AgGaNBr (R3m), (11-20) surface, 10.0 Å film / PBEsol / surface energy: 0.31 J/m²
Pt2Mo-type Ni$_{2}$V (1 1 0) (Immm, No. 71), 10.2-Å-thick slab / PBE (remark: doubtful: it includes the strain energy of another functional's geometry) / surface energy: 2.23 J/m²
Ta$_{2}$N (10$\bar{1}$0) (P$\bar{3}$m1, No. 164), 10.8-Å-thick slab / PBE / surface energy: 2.99 J/m²
wurtzite InAs (11$\bar{2}$0), 8.6-Å-thick slab / LDA / surface energy: 0.59 J/m² [experiment: InAs (F-43m): surface energy = 0.43 J/m² (single crystal, (110) face, indentation)]